First-principles data

At the BEEF-vdW level, the (100) surface of CaAlSi in I41md (6.3 Å film) shows a mean density of states in a window of roughly ±0.2 eV centred on E<sub>F</sub> of 0.691 states/eV per atom.
According to optB88-vdW, tetragonal NiFe<sub>2</sub>As in I-4, #82 has a total magnetic moment per atom of 1.02 μ_B/atom.
According to r2SCAN, trigonal Al<sub>3</sub>InN<sub>2</sub>As<sub>2</sub> in P3m1, #156 (remark: doubtful: it includes the strain energy of another functional's geometry) has an E<sub>form</sub> of -0.45 eV per atom.
At the LDA level, the (311) surface of Ni2B in Fm-3m (8.7 Å film) shows a vacuum work function of 4.89 eV.
At the r2SCAN level, orthorhombic NiPt<sub>6</sub>Co<sub>2</sub> in Fmmm, #69 shows a unit-cell edge length a of 3.841 Å, a unit-cell edge length b of 11.34 Å and a lattice parameter c of 11.54 Å.
At the r2SCAN level, a Sn<sub>Si</sub> center (site 2 of 2) in orthorhombic B<sub>3</sub>Si in Imma, #74 (substituted fraction x = 1/8) shows a substitution energy E<sub>sub</sub> of 1.06 eV.
At the r2SCAN+rVV10 level, the (110) surface of SrYAgSSe2 in Cmcm (11.8 Å film) shows an ionization energy of 5.23 eV.
According to r2SCAN, a neutral V<sub>Cd</sub> center (site 1 of 5) in rhombohedral Zn<sub>3</sub>Cd<sub>5</sub>Se<sub>2</sub>Te<sub>6</sub> in R3m, #160 (supercell size: 48 atoms, reference: pure elements) has a ΔE<sub>f</sub> of 2.36 eV.
At the BEEF-vdW level, the (110) orthorhombic BiCu<sub>3</sub>S<sub>4</sub> surface in Pmn2<sub>1</sub>, #31 (9.9-Å-thick slab) (remark: doubtful: it includes the strain energy of another functional's geometry) shows a surface energy per unit area of 0.26 J/m².
According to r2SCAN, a neutral B<sub>i</sub> center in triclinic Y<sub>6</sub>Ge<sub>2</sub>As<sub>3</sub>Se in P-1, #2 (supercell size: 36 atoms, reference: pure elements) has a ΔE<sub>f</sub> of 0.35 eV.
At the PBEsol level, tetragonal AlPtCa in P4/nmm, #129 shows an E<sub>form</sub> of -0.93 eV per atom.
At the HSE06 level, the (001) orthorhombic VTi<sub>2</sub>Ge<sub>6</sub> surface in C222, #21 (6.7-Å-thick slab) (remark: doubtful: it includes the strain energy of another functional's geometry) shows a surface energy per unit area of 1.75 J/m².
At the GW (G0W0 from r2SCAN) level, a Se<sub>O</sub> center in cubic VAlO<sub>4</sub> in F-43m, #216 (substituted fraction x = 1/16) shows a computed largest energy gap near the Fermi level of 5.131 eV and a computed highest occupied to lowest unoccupied eigenvalue gap of 5.131 eV.
According to RS-DDH, a neutral He<sub>i</sub> center in monoclinic SnCuScS<sub>3</sub> in P2<sub>1</sub>/m, #11 (periodic cell with 36 atoms) (remark: doubtful: the cells may differ in a second way, such as a distortion that only some of them made, so their differences needn't come from the stated change) has a computed largest energy gap near the Fermi level of 1.703 eV and a computed highest occupied to lowest unoccupied eigenvalue gap of 1.703 eV.
At the HSE06 level, an Al<sub>Sn</sub> center (site 1 of 3) in monoclinic ordered Sn<sub>0.3</sub>Ge<sub>0.6</sub>Si<sub>0.1</sub> in Cm, #8 (substituted fraction x = 1/9) shows a mean density of states in a window of roughly ±0.4 eV centred on E<sub>F</sub> of 0.139 states/eV per atom.
At the r2SCAN level, monoclinic Ca<sub>4</sub>Zn<sub>2</sub>N<sub>2</sub>BiSb in Pm, #6 shows a mean atomic volume of 22.2 Å³/atom.
At the HSE06 level, a Sc<sub>Y</sub> center in orthorhombic YLa<sub>3</sub>Sb<sub>4</sub> in Cmmm, #65 (substituted fraction x = 1/4) shows a mean density of states in a window of roughly ±0.4 eV centred on E<sub>F</sub> of 0.094 states/eV per atom.
At the N12 level, the (001) surface of Rb4KI5 in I4/mmm (18.1 Å film) (remark: doubtful: it includes the strain energy of another functional's geometry) shows a surface energy per unit area of 0.04 J/m².
At the SG4 level, pyrite-type PdN<sub>2</sub> in Pa-3, #205 shows a computed highest occupied to lowest unoccupied eigenvalue gap of 0.000 eV.
At the EV93 level, a neutral Mg-on-La antisite in MgLa2TiO6 in C2/m (30-atom cell) shows a computed largest energy gap near the Fermi level of 2.496 eV and a computed highest occupied to lowest unoccupied eigenvalue gap of 0.850 eV.
According to PET-OMat-S (machine-learned potential), K substituting for Ba in BaPt2Zn2 in I4/mmm (1 in 5) has a substitution energy E<sub>sub</sub> of 1.63 eV.
According to PBEsol, Be2Si2PAs3 in C2 has a bulk modulus B of 86 GPa.
According to SCAN, a S<sub>P</sub> center (site 4 of 6) in β-OsP<sub>4</sub> in P-1, #2 (substituted fraction x = 1/36) has a total spin magnetic moment of the cell of 1 μB and a largest local spin magnetic moment μ<sub>spin</sub> of 0.271 μB.
According to PBEsol, an Al<sub>Mn</sub> center in tetragonal MnCsAs in P4/nmm, #129 (substituted fraction x = 1/8) has a largest local spin magnetic moment μ<sub>spin</sub> of 3.500 μB.
According to HSE06, a S<sub>F</sub> center in tetragonal Ag<sub>2</sub>SrBaTe<sub>2</sub>F<sub>2</sub> in P4mm, #99 (substituted fraction x = 1/8) has a computed largest energy gap near the Fermi level of 2.080 eV and a computed highest occupied to lowest unoccupied eigenvalue gap of 0.000 eV.
According to HSE06+D3(BJ), monoclinic PtTeSe<sub>4</sub> in C2/m, #12 has a mean density of states in a window of roughly ±0.2 eV centred on E<sub>F</sub> of 0.234 states/eV per atom.
According to BEEF-vdW, a neutral V<sub>Ga</sub> center (site 2 of 2) in monoclinic Ga<sub>3</sub>Cu<sub>11</sub> in Pm, #6 (periodic cell with 28 atoms) has a mean density of states in a window of roughly ±0.4 eV centred on E<sub>F</sub> of 0.297 states/eV per atom.
According to PBEsol, Ti6Al2N in Fm-3m has a unit-cell edge length a of 8.103 Å.
According to HSE06, orthorhombic Cu<sub>5</sub>PdY<sub>6</sub> in Cmmm, #65 (remark: doubtful: it includes the strain energy of another functional's geometry) has an E<sub>form</sub> of -0.38 eV per atom.
At the HSE06 level, the (001) surface of Ca4PbTe5 in I4/mmm (15.8 Å film) shows a surface energy per unit area of 0.32 J/m².
According to rVV10, a Nb<sub>W</sub> center (next to 3 Ge and 7 Si) in orthorhombic W<sub>3</sub>GeSi<sub>5</sub> in Fmm2, #42 (Nb doping level: 8.33%) has a mean density of states in a window of roughly ±0.4 eV centred on E<sub>F</sub> of 0.189 states/eV per atom.
At the PBEsol level, the (111) cubic RuCa<sub>2</sub>H<sub>6</sub> surface in Fm-3m, #225 (16.4-Å-thick slab) shows a computed E<sub>g</sub>^dir of 2.377 eV.